According to DFT-r2SCAN, Zr4AgSi4 in C2/m has a nearest-neighbour spacing d(Si–Si) of 2.39 Å, a closest Ag–Si contact distance of 2.52 Å and a closest Zr–Si contact distance of 2.73 Å. At the DFT-r2SCAN level, PdRhW in No. 63 shows a bare conduction-electron plasma energy E_p of 5.24 eV, a smallest principal Drude plasma energy ħω_p of 3.82 eV, a lowest plasmon energy of 10.13 eV, a solar absorptance at zero transmittance of 38 %, a fraction of daylight transmitted by a 10-nm-thick film of 13 % and a hyperbolic bandwidth of 0.00 eV. At the DFT-r2SCAN level, Cr₂Na₃Se₆Ti in No. 12 shows an atomic volume of 21 Å³/atom. At the r²SCAN+rVV10 level, La₈PS₃Se₄ in No. 166 shows a fraction of daylight transmitted by a 10-nm-thick film of 79 %, a hyperbolic bandwidth of 0.00 eV and an absorptive part ε_2 of the interband dielectric function averaged from 800 to 2500 nm of 17.